First-principles data

1. N-incorporated SiO$_2$ on the polar surfaces of 4H-SiC, Si atom (bonded to 1 O at 1.62 Å, 2 N at 1.75 to 1.76 Å and 1 Si at 2.32 Å; 1.4 Å from the defect's centre; 2.0 Å into the amorphous SiO2 from the interface at the Si face (0001) of 4H-SiC) at an O vacancy (charge 0; 3.0 Å into the amorphous SiO2 from the interface at the Si face (0001) of 4H-SiC) in a stack: r2SCAN ΔSCF on HSE06 geometries (remark: atoms' shifts narrowly missed their lab check; one small model of the interface; the frozen core made Si's shifts 12% too large in test molecules) ΔE$_B$(Si 2p) relative to the same atom in the defect-free system -0.91 eV
2. diamond cubic Si (Fd-3m), Ga on Si's site next to Se on Si's site, charge +1, atom: Si with 3 Si at 2.35 to 2.36 Å and 1 Se at 2.46 Å, 2.5 Å from the defect: PBEsol ΔSCF on r2SCAN geometries (remark: such values missed their lab check; one k-point can split like atoms by about 0.3 eV; the frozen core may make Si's shifts 10 to 20% too large; less sure, as charge may have moved towards the hole) binding-energy shift of the Si 2p photoemission peak from its position in the defect-free material 1.03 eV
3. nitrided SiO$_2$/Si(001), Si atom (bonded to 1 H at 1.46 Å and 3 O at 1.63 Å; 5.8 Å into the amorphous SiO2 from the interface) in a stack: PBEsol ΔSCF on HSE06 geometries (remark: atoms' shifts narrowly missed their lab check; one small model of the interface; the frozen core made Si's shifts 12% too large in test molecules; includes this model's interface dipole) E$_B$ − ⟨E$_B$⟩ for Si 2p (average taken inside the Si layer) 3.20 eV, Si 2p BE shift due to initial-state effects, relative to the average BE inside the Si 0.99 eV, total minus initial-state Si 2p core-level shift (both relative to the mean line inside the Si) 2.21 eV
4. HfO2/SiO2 on Si(001), Si atom (bonded to 1 O at 1.70 Å and 2 Si at 2.42 to 2.43 Å; 0.0 Å from the defect's centre; 0.1 Å into the Si from the Si/SiO2 interface at the channel's lower face) at a Si dangling bond (backed by two Si and one O) (charge -1; 0.1 Å into the Si from the Si/SiO2 interface at the channel's lower face) in a stack: HSE06 ΔSCF (remark: atoms' shifts narrowly missed their lab check; one small model of the interface; the frozen core made Si's shifts 12% too large in test molecules) Si 2p BE shift (zero at the mean line inside defect-free Si) -0.57 eV
5. 4H-SiC (P63mc), interstitial W, 4H polytype, charge 0, atom: Si with 4 C at 1.78 to 1.88 Å, 4.0 Å from the defect: HSE06 ΔSCF on r2SCAN geometries (remark: such values missed their lab check; the frozen core may make Si's shifts 10 to 20% too large) Si 2p core-level shift relative to the same site in the perfect crystal -0.23 eV, Si 2p core-level shift with respect to the site-averaged pristine bulk value -0.25 eV
6. Si$_2$N$_2$O (Cmc2$_1$), point defect O$_{N}$, charge +1, atom: Si with 2 O at 1.60 to 1.80 Å and 2 N at 1.69 Å, 1.8 Å from the defect: HSE06 ΔSCF on r2SCAN geometries (remark: such values missed their lab check; the frozen core may make Si's shifts 10 to 20% too large) binding-energy shift of the Si 2p photoemission peak from its position in the defect-free material 1.63 eV
7. Si$_3$N$_4$ on polar-face GaN, Si atom (bonded to 3 N at 1.75 to 1.77 Å and 1 Si at 2.42 Å; 1.8 Å from the defect's centre; 2.2 Å into the amorphous Si3N4 from the interface at the Ga face (0001) of GaN) at an N vacancy (charge -1; 1.5 Å into the amorphous Si3N4 from the interface at the Ga face (0001) of GaN) in a stack: r2SCAN ΔSCF on HSE06 geometries (remark: atoms' shifts narrowly missed their lab check; one small model of the interface; a bond of the stack has broken; the frozen core made Si's shifts 12% too large in test molecules) Si 2p BE shift (reference: mean peak position inside the amorphous Si$_3$N$_4$, defect absent) -1.25 eV
8. m-HfO$_2$(001) on a-SiO$_2$, Si atom (bonded to 3 O at 1.67 to 1.70 Å and 1 Hf at 2.79 Å; 1.7 Å from the defect's centre; 0.6 Å into the amorphous SiO2 from the interface) at an O vacancy (charge 0; 0.5 Å into the monoclinic HfO2 from the interface) in a stack: PBEsol ΔSCF on HSE06 geometries (remark: atoms' shifts narrowly missed their lab check; one small model of the interface; the frozen core made Si's shifts 12% too large in test molecules) ΔE$_B$(Si 2p) relative to the same atom in the defect-free system -1.68 eV, initial-state Si 2p binding energy shift relative to the same atom in the defect-free structure -1.12 eV, screening part of the defect-induced Si 2p core-level shift (same atom, with vs. without the defect) -0.56 eV
9. Si(001)–Si$_2$N$_2$O interface, Si atom (bonded to 2 O at 1.58 to 1.59 Å and 2 N at 1.68 to 1.69 Å; 4.1 Å into the amorphous Si2N2O from the interface) in a stack: HSE06 ΔSCF (remark: atoms' shifts narrowly missed their lab check; one small model of the interface; the frozen core made Si's shifts 12% too large in test molecules; includes this model's interface dipole) E$_B$ − ⟨E$_B$⟩ for Si 2p (average taken inside the Si layer) 2.51 eV
10. SiO2 on Si0.75Ge0.25(001) strained to Si, Si atom (bonded to 3 Si at 2.35 Å and 1 Ge at 2.38 Å; 8.9 Å into the Si0.75Ge0.25 from the interface) in a stack: HSE06 ΔSCF (remark: atoms' shifts narrowly missed their lab check; one small model of the interface; the alloy is an ordered stand-in; the frozen core made Si's shifts 12% too large in test molecules) ΔBE(Si 2p) vs. the Si$_{0.75}$Ge$_{0.25}$ interior mean -0.01 eV
11. alpha-quartz SiO2 (P3221), Ge on Si's site next to interstitial H, charge +1, atom: Si with 4 O at 1.58 to 1.73 Å, 2.3 Å from the defect: r2SCAN ΔSCF (remark: such values missed their lab check; the frozen core may make Si's shifts 10 to 20% too large) binding-energy shift of the Si 2p photoemission peak from its position in the defect-free material 1.59 eV, Si 2p initial-state CLS vs. defect-free bulk 1.63 eV, final-state contribution to the Si 2p core-level shift relative to the perfect crystal -0.04 eV
12. beta-Si$_3$N$_4$ (P6$_3$/m), point defect Al$_{Si}$, charge -1, atom: Si with 4 N at 1.69 to 1.75 Å, 2.9 Å from the defect: r2SCAN ΔSCF (remark: such values missed their lab check; the frozen core may make Si's shifts 10 to 20% too large) binding-energy shift of the Si 2p photoemission peak from its position in the defect-free material -0.73 eV, Si 2p initial-state CLS vs. defect-free bulk -0.74 eV, final-state contribution to the Si 2p core-level shift relative to the perfect crystal 0.01 eV